DFT (r2SCAN) gives the (10-10) surface of LaMn3Ge2 (P63/mmc) (10.5 Å film) (remark: doubtful: the cell isn't fully relaxed) a γ_surf of 1.26 J/m2. HISS predicts that the (101̄0) face of TaAl (P6₃/mmc) (12.6 Å thick film) (remark: doubtful: it includes the strain energy of another functional's geometry) has a γ_surf of 2.26 J/m2. r2SCAN+D3(BJ)-ATM gives the (112̄0) face of InAlO₃ (R3c) (7.7 Å thick film) (remark: doubtful: it includes the strain energy of another functional's geometry) a γ_surf of 1.68 J/m2. DFT (r2SCAN) predicts that the (001) face of monoclinic CsSnCl₃ (P2₁/c) (15.3 Å thick film) (remark: doubtful: it includes the strain energy of another functional's geometry) has a γ_surf of 0.07 J/m2. MS1 gives the (001) face of KTlCdSnTe₄ (I222) (12.7 Å thick film) (remark: doubtful: it includes the strain energy of another functional's geometry) a γ_surf of 0.13 J/m2. HSEsol predicts that the (100) surface of CaMg2Zn9 (C2/m) (12.7 Å film) (remark: doubtful: it includes the strain energy of another functional's geometry) has a γ_surf of 1.06 J/m2. DFT (r2SCAN) gives the (110) face of rutile (TiO₂) (9.8 Å thick film) a γ_surf of 0.98 J/m2. Experiment gives TiO2 (rutile, P42/mnm) a mean surface energy of 2.2 J/m² (anhydrous surface). hybrid DFT (HSE06) predicts that the (100) surface of LaRuNiAs2 (P4/nmm) (8.5 Å film) (remark: doubtful: it includes the strain energy of another functional's geometry) has a γ_surf of 1.31 J/m2. optB88-vdW gives the (100) surface of OsSbTe (P21/c) (12.1 Å film) (remark: doubtful: it includes the strain energy of another functional's geometry) a γ_surf of 1.16 J/m2. PET-OMAD-S (machine-learned potential) gives the (101̄1) face of V₂WMo₂ (R3̄m) (3.6 Å thick film) a γ_surf of 3.15 J/m2. PET-MAD-S 1.6 (machine-learned potential) gives the (001) face of low-temperature orthorhombic NaCN (Pmmn) (9.7 Å thick film) a γ_surf of 0.51 J/m2. hybrid DFT (HSE06) predicts that the (010) face of Mg₂Pt₃Al (Cmmm) (12.3 Å thick film) (remark: doubtful: it includes the strain energy of another functional's geometry) has a γ_surf of 1.71 J/m2. r2SCAN+D3(BJ)+SOC predicts that the (101̄0) face of Ba₂Sr₇ (P3̄m1) (11.6 Å thick film) (remark: doubtful: it includes the strain energy of another functional's geometry) has a γ_surf of 0.47 J/m2. DFT (r2SCAN) predicts that the (100) face of Ag₂InBS₄ (I4̄) (5.5 Å thick film) has a γ_surf of 0.47 J/m2. r2SCAN+SOC gives the (100) face of SrRuSn₃ (I4mm) (4.8 Å thick film) a γ_surf of 0.79 J/m2. MACE-MPA-0 (machine-learned potential) predicts that the (001) face of CrCu₈ (I4/mmm) (7.3 Å thick film) has a γ_surf of 1.43 J/m2. EAM (force field) gives the (110) face of CoPt₂Ni (P4/mmm) (7.5 Å thick film) a γ_surf of 2.52 J/m2. PET-OMAD-S (machine-learned potential) gives the (100) face of Sr₃Cu₂Ga₇ (C2/m) (13.7 Å thick film) a γ_surf of 0.78 J/m2. MACE-MPA-0 (machine-learned potential) gives the (100) face of TiNb₂Ga₂ (P4/mbm) (13.6 Å thick film) a γ_surf of 2.17 J/m2. rVV10 gives the (0001) face of Pt₃Te₈ (R3̄) (3.6 Å thick film) (remark: doubtful: it includes the strain energy of another functional's geometry) a γ_surf of 0.46 J/m2. vdW-DF-cx predicts that the (100) face of SrMoO₄ (Cmcm) (11.4 Å thick film) (remark: doubtful: it includes the strain energy of another functional's geometry) has a γ_surf of 0.37 J/m2. DFT (PBEsol) predicts that the (010) face of BiNbO₄ (C2/c) (11.2 Å thick film) has a γ_surf of 0.92 J/m2. PET-OMat-S (machine-learned potential) gives the (101̄1) face of ZrTa₂Ir₂Ga₂ (R3̄m) (11.1 Å thick film) a γ_surf of 1.94 J/m2. DFT (PBEsol) gives the (101̄0) face of SrAu₂Cu (R3̄m) (3.8 Å thick film) a γ_surf of 1.08 J/m2. PBEsol+SOC predicts that the (110) face of Ni₄Zn (I4/m) (3.9 Å thick film) has a γ_surf of 2.77 J/m2. PET-MAD-S 1.6 (machine-learned potential) gives the (001) surface of PdAu4Ag4 (I4/mmm) (6.0 Å film) a γ_surf of 1.15 J/m2. hybrid DFT (HSE06) gives the (100) face of Zr₂TiSi₂ (P4/mbm) (6.8 Å thick film) (remark: doubtful: it includes the strain energy of another functional's geometry) a γ_surf of 2.55 J/m2. PET-OMat-S (machine-learned potential) predicts that the (11-20) surface of Co2AgCu (R3m) (5.2 Å film) has a γ_surf of 1.46 J/m2. DFT-LDA predicts that the (010) face of Cd₂HgO₃ (Imm2) (10.8 Å thick film) (remark: doubtful: it includes the strain energy of another functional's geometry) has a γ_surf of 0.88 J/m2. DFT (r2SCAN) gives the (11-20) surface of SrMg2Rh (R3m) (9.2 Å film) a γ_surf of 0.77 J/m2. PET-OMat-S (machine-learned potential) predicts that the (311) face of L12 Fe₃Pt (4.4 Å thick film) has a γ_surf of 2.17 J/m2. SevenNet-0 (machine-learned potential) gives the (112̄0) face of HfNbInC (P3̄m1) (6.4 Å thick film) a γ_surf of 1.80 J/m2.